First-principles data

Crystal  Space group  System  Theory  Remark  Result
free-standing α-PbO2-type (Pbcn) TiO2(100) slab with 5 cation layers  -  indexed with a = 4.5 Å, b = 5.5 Å, c = 4.9 Å, no adsorbates  one-shot HSE06 on r²SCAN+rVV10 orbitals and geometries  not checked against measurements; these methods wrongly put other TiO2 phases below rutile  total energy referenced to the bulk rutile structure (space group P42/mnm) 420.7 meV per cation; bulk energy of the corresponding polymorph with respect to rutile (P42/mnm) -8.7 meV per cation
diamond cubic Si  -  Sb_{Si}-Au_{Si} pair, spin state with total moment 1 μB for defect charge +1 and 2 μB for defect charge 0  DD-r²SCAN  the spin is unsure; such values missed their lab check  luminescence band width at 0 K for capture of an electron by the defect with charge +1 0.10 eV; emission linewidth at 0 K for hole capture by the 0 charge state 0.09 eV
the gas-phase abstraction WH2Cp2 + OH → WHCp2 + H2O  -  -  PBE0-D3(BJ)//ωB97X-D3(BJ)  the same calculation in ωB97M-V missed its lab check on transition metals' reaction enthalpies; strong spin-orbit coupling is left out  enthalpy of reaction at 298 K -181.9 kJ/mol
bare RuAl(110) surface  -  Cl atom (bonded to Ta, and to Ru of the surface; one of 4 alike) of intact adsorbed TaCl5, θ = 1.00 nm⁻²  RPBE ΔSCF on r²SCAN+rVV10 geometries  its lab check passed, but had no case like this; at best metastable, as a reacted form is lower  Cl 2p3/2 BE (vs. EF, one-point calibration to experiment) 198.81 eV
amorphous multicomponent oxide with In, Ga and Zn cations in a mole ratio of 3:1:2  -  O atom (bonded to 3 In; 3.37 Å from the defect) at interstitial H (charge -1; as a hydroxyl; nearest metals Zn at 2.4 Å, Zn at 2.4 Å, Zn at 2.5 Å, In at 2.8 Å and In at 2.9 Å)  LAK on r²SCAN geometries  such values missed their lab check; a learned potential made the glass; metals trap two of the electrons, and in HSE06 such forms are almost never as stable as charge +1  electric quadrupole coupling constant C_Q of the O-17 nucleus 4.04 MHz
organosilicate glass (SiCOH) with CH2 as a quarter of its bridges (modelled as Si32C16O48H32)  -  one Cl2 molecule, at one cell's bottleneck, in a ring of 8 Si, 1 C and 7 O atoms, centred 1.45 Å from the nearest atom of the undisturbed glass, closest contact Cl to H 2.40 Å, at the transition state  r²SCAN+rVV10  the glass is a bond-switching model; for the intact gas, which may also react with the glass  largest harmonic wavenumber of the guest species with the host immobilized 550 cm-1; 2nd highest guest harmonic frequency in the frozen-host approximation 180 cm-1; harmonic vibrational frequency of the guest's 3rd highest mode with the glass atoms frozen 170 cm-1; 4th highest harmonic normal-mode frequency of the gas species with the glass network fixed 160 cm-1; 5th highest harmonic normal-mode frequency of the gas species with the glass network fixed 120 cm-1
clean molybdenum (110) surface  -  reaction Ru(EtCp)2 → C14H17Ru* + H* (by C-H scission; Ru(EtCp)2 = bis(ethylcyclopentadienyl)ruthenium) at a full inhibitor layer of acetic acid (bound by AcOH → C2H3O* + O* + ½ H2; 3.9 per nm²), in-plane cell area 1.54 nm², pressure of the gas 10 Pa  transition-state theory on rev-vdW-DF2//r²SCAN+rVV10  not checked against measurements; with estimated vibrations  Arrhenius activation energy of the reaction from the adsorbed state at 250 °C 1.47 eV; log k (base 10, k in s⁻¹) for the surface reaction from the adsorbed state at 250 °C -1.2; log10(k_−1/s⁻¹) for the reverse step at 250 °C 4.7; log10 of the reaction probability at 250 °C -12.1
hydrolytic cleavage of the silicon–oxygen bond of the SiO2 model compound Si(OH)2F-OSiH3 by H3O⁺ in aqueous acid  -  no further explicit waters, etchant at 1 mol/L, associative path  LC-ωPBE-D3(BJ)/SMD//B3LYP-D4  this method missed its lab check; with so few waters the separated reactants lie too high, so the etchant seems too reactive  ΔG‡ at 25 °C (maximum rise in G from the reactants or any prior minimum) 84.7 kJ/mol; per-bond log10 TST rate (rate in s⁻¹) for 1 M etchant at T = 25 °C -2.0
oxygen diffusion from below toward the Ru(0001) surface  -  1.7 O atoms/nm², from the lowest-energy site at a depth of 2.15–4.3 Å to the lowest-energy site within 2.15 Å below the surface  r²SCAN+rVV10 + harmonic transition-state theory on rescaled rev-vdW-DF2 geometries and vibrations  -  decimal logarithm of the rate constant k in reciprocal seconds at 200 °C -8.5; decimal logarithm of the rate constant k in reciprocal seconds at 300 °C -4.7; decimal logarithm of the rate constant k in reciprocal seconds at 400 °C -2.1
anion-substituted WZ Zn0.67Mg0.33O ([Se] = 8.33% of anions)  -  zero stress, single Zn32Mg16O44Se4 SQS, monodomain state  r²SCAN+rVV10  this method missed its lab check  d33 13.9 pm/V; d31 -6.5 pm/V; d15 -11.4 pm/V; substrate-clamped piezoelectric response d33,f along c 7.25 pm/V
gaseous TiBr2  -  name: titanium dibromide  CCSD(T)//ωB97X-D3(BJ)  not checked against measurements  adiabatic IP 8.00 eV; electron affinity (vertical) 1.39 eV
clean Si(001)-(2×1) under +1.5% biaxial strain  -  reaction Al (adatom) + Si (top layer) → Al (top layer) + Si (adatom) (an adatom's exchange into the top layer), periodic surface cell, 2.44 nm²  transition-state theory on RPBE//r²SCAN+rVV10  not checked against measurements; a bare dimer is flat rather than buckled in some state; a higher saddle may lie on the way; its electronic state is in doubt; on this stretched face a flat dimer may be lower  log10[k(400 °C)/s⁻¹] 4.1; log10[k(600 °C)/s⁻¹] 6.1; log10[k(800 °C)/s⁻¹] 7.4; log10[k(1000 °C)/s⁻¹] 8.2
surface reaction Al(Me-amd)I(ads) → Al(Me-amd)(ads) + I(ads) on Al3Sc(111) with mixed Al/Sc termination  -  Me-amd: N,N'-dimethylacetamidinate  harmonic transition-state theory on optB88-vdW//rev-vdW-DF2  the same calculation in rev-vdW-DF2 missed its lab check on barriers  log10 of the rate constant of the forward reaction in s⁻¹ at 200 °C 10.5; log10 of the rate constant of the forward reaction in s⁻¹ at 300 °C 10.7; log10 of the rate constant of the forward reaction in s⁻¹ at 400 °C 10.9; log10 of the backward rate constant in site⁻¹ s⁻¹ at 300 °C and unit coverages 13.1
gas-phase dissociative ionization e⁻ + OsMe4 → OsMe3 + CH3⁺ + 2 e⁻  -  -  r²SCAN-D4//ωB97X-D3(BJ)  not checked against measurements  thermochemical onset at 0 K 13.04 eV
a-Si3N4 surface bearing 4.3 NH2 groups and 4.3 NH groups per nm²  -  reaction ZrCl4 → ZrCl3* + Cl*, simulation cell cross-section 1.16 nm²  ωB97M-V//r²SCAN+rVV10  not checked against measurements; its edge-sharing tetrahedra may be unusually reactive; one patch of a glass that a learned potential made; other bonds change too; the slab has a lower form  reaction energy to the adsorbed products, relative to the separated reactants -2.09 eV
twofold-coordinated N with a dangling bond (bonded to two Si) near the Si3N4/Si(001) interface  -  at a depth of 4.4 Å in amorphous Si3N4 from interface 1  TASK  one site in one model; one charge is only metastable; the glass itself may hold the carrier; the same calculation in HSE06 missed its lab check  thermodynamic transition level ε(0/-1) relative to the Si valence band maximum -0.54 eV
Ge-alloyed polar Pca2₁ ZrO2 with Ge on 6.25% of cation sites  -  (001) thin film, in-plane biaxial strain -2%, one Zr30Ge2O64 quasirandom supercell, homogeneous ferroelectric switching along the polar/spacer layer-exchange path  PBEsol  not checked against measurements  polarisation switching barrier 21.4 meV per formula unit; total energy change on polarization reversal with the dopant configuration frozen 0.0 meV per formula unit; c-axis spontaneous polarization, half the polarization change on switching 52.1 μC cm⁻²
clean CoSi2(111) with the surface stacking sequence Si/Co/Si  -  surface Co atom (bonded to 7 Si, and to Cl of the adsorbate; 0.5 Å below the adsorbate-free surface's top heavy atom) beside reacted SiHCl3 (split into Cl2Si (on Co and Si), H (on Si) and Cl (on Co and Si)), θ = 0.91 nm⁻²  r²SCAN on r²SCAN+rVV10 geometries  other products may be lower  Co Bader charge (ground state) -0.80 e; QTAIM charge of Co in the presence of the core hole, including the hole's charge -0.55 e
breakup of the free negative ion RhClBr2⁻ into RhBr2 and Cl⁻ fragments  -  -  ωB97M-V//ωB97X-D3(BJ)  not checked against measurements; a ground state's spin is unsure  dissociation energy at 0 K 2.72 eV
a bilayer of α-In2Se3 (fourfold side down) on α-In2Se3 (fourfold side up) sliding from AcBbA BcCaB to AcBbA CaAbC stacking  -  at -4% biaxial strain, sites lettered from the bottom, anions in capitals  optB86b-vdW  not checked against measurements; a layer's own planes slip at some shifts, so it may keep its form only by symmetry  lattice const. (fixed to the 1L value at this strain) 3.885 Å; change in the potential step ΔV = V(vacuum above) − V(vacuum below) 32.9 mV; switchable out-of-plane polarization P_2D (half the absolute change in dipole per area) 0.145 pC/m
bare, unpassivated amorphous InGaZnO4  -  surface In atom (bonded to 4 O, and to F of the adsorbate; 4.1 Å below the adsorbate-free surface's top heavy atom) beside reacted HF (split into F (on In and Zn) and H (on O)), θ = 0.86 nm⁻²  r²SCAN ΔSCF on r²SCAN+rVV10 geometries  its lab check passed, but had no case like this; one small patch, and a learned potential made the glass; its calibration, in a metal, may not carry over; other products may be lower  In 3d5/2 core-electron binding energy (CEBE) from the adsorbate-free substrate's vacuum level on a scale anchored to one measured line 450.76 eV
the reaction CCHCHCHCHC* + O* → CCHCHCHCC* + OH* on Ir(111)  -  -  optB88-vdW//rev-vdW-DF2  not checked against measurements  surface reaction energy ΔE, each adsorbate in its own cell 0.59 eV
Rh-for-Zr substitution in amorphous Zr41Si11N48  -  site-averaged  RPBE on r²SCAN geometries  not checked against measurements; a learned potential made the glass; some hops don't start from their lowest state; some hops differ from the host atom's; sites were chosen for an easy hop of the host's atom  impurity–vacancy binding energy with a neighboring V_Zr (positive values mean attraction) -0.29 eV; Ea(vacancy hop) − Ea(Zr self-hop), from barrier difference minus vacancy binding -0.50 eV
polar orthorhombic (Pca21) ZrO2 with Ga on 6.25% of the cation sites and Ta on 6.25% of the cation sites  -  stress-free, one quasi-random Zr28Ga2Ta2O64 cell  HSE06 on r²SCAN+rVV10 geometries  not checked against measurements  calculated bandgap (counting any defect levels) 5.33 eV
dissociation of adsorbed CH2OH into adsorbed CHOH and H on W(110)  -  -  optB88-vdW//rev-vdW-DF2  not checked against measurements  surface reaction energy ΔE, each adsorbate in its own cell -0.27 eV
bare Co(0001) substrate  -  ordered monolayer of the sulfonic acid C18H38O3S (R-SO3H → RSO3* + ½ H2, R = octadecyl), areal density 3.81 nm⁻², 1-molecule supercell  BEEF-vdW on rev-vdW-DF2 geometries  not checked against measurements; uncertain by about 0.2 μB  change in slab spin moment due to the molecular overlayer (ferromagnetic state) 0.1 μB per molecule
diamond-cubic Ge  #227  F_{i}-Al_{Ge} pair, at the measured lattice, charge -2, atom: Al with 1 F at 1.80 Å and 4 Ge at 2.45 to 2.58 Å, part of the defect  HSE06 ΔSCF on r²SCAN geometries  such values missed their lab check, which had only other elements; one k-point can split like atoms by about 0.3 eV  Al 2p core-level binding energy shift relative to substitutional Al on the Ge site in charge state -1 -0.05 eV
bare C54-TiSi2(001)  -  reaction HfCl4 → HfCl3* + Cl* at a full inhibitor layer of trimethoxy(propyl)silane (bound by Si(nPr)(OMe)3 → SiC5H13O2* + CH3O*; 1.3 per nm²), 1.57 nm² cell  optB88-vdW//r²SCAN+rVV10  not checked against measurements; the inhibitors move aside, over an unknown barrier; the slab has a lower form  reaction energy to the adsorbed products, relative to the separated reactants -2.93 eV
the aqueous cleavage of the B-O bond of [B(OH)3-OSiH3]⁻ (a cluster model of borosilicate glass) by water (helped by H3PO4)  -  3 further explicit waters, etchant at 1 mol/L, dissociative path  PBE0-D3(BJ)/SMD//B3LYP-D4  this method missed its lab check  ΔG‡ at 25 °C (maximum rise in G from the reactants or any prior minimum) 47.1 kJ/mol; per-bond log10 TST rate (rate in s⁻¹) for 1 M etchant at T = 25 °C 4.5
gas-phase reaction AlI2 → AlI + I  -  -  a collision-limit estimate on r²SCAN-D4//PBE0-D3(BJ)  not checked against measurements  log₁₀ of the upper-bound high-pressure-limit rate coefficient in s⁻¹ at 200 °C -5.9; log₁₀ of the upper-bound high-pressure-limit rate coefficient in s⁻¹ at 300 °C -2.3; log₁₀ of the upper-bound high-pressure-limit rate coefficient in s⁻¹ at 400 °C 0.3
SiOCN glass (H atomic fraction 11%, model stoichiometry Si40O40N18C10H14)  -  one CH4 molecule, at the bottleneck of one simulation cell, within a ring of 7 Si, 2 N and 5 O, centered 1.83 Å from the nearest atom of the unperturbed glass, shortest contact H···O 1.96 Å  transition-state theory on r²SCAN+rVV10  not checked against measurements; the glass is a bond-switching model; may hold only below about 10^5 Pa; uncertain by an order of magnitude or more; a real film may be far more permeable  log10 permeability coefficient (mol m⁻¹ s⁻¹ Pa⁻¹) for that cell at 25 °C, dilute gas -68.7
8-formula-unit anatase TiO2 supercell with 1 Si substituted for Ti  -  (001) thin film, +2% in-plane biaxial strain, P-42m, ideal anatase cell setting with a ≤ b  PBEsol  the same calculation in PBEsol on the r2SCAN+rVV10 structure missed its lab check  high-frequency dielectric constant along a 6.43; relative permittivity at optical frequencies for E ∥ b 6.43; optical permittivity ε∞ along c 6.14